DFT results

MACE-MPA-0 (machine-learned potential) gives TaNb₃Ru (Cm, no. 8) a ΔE_mix vs. R3̄m Nb₄Ru and R3̄m Ta₄Ru of 19.22 meV/atom. DFT-HSE06 gives Ta10Nb2Ru3 (Cm) (remark: doubtful: it includes the strain energy of another functional's geometry) a ΔE_mix vs. R3̄m Nb₄Ru and R3̄m Ta₄Ru of -22.59 meV/atom. MACE-MPA-0 (machine-learned potential) gives Ta₂Nb₂Ru (C2/m, no. 12) a ΔE_mix vs. R3̄m Nb₄Ru and R3̄m Ta₄Ru of -48.60 meV/atom.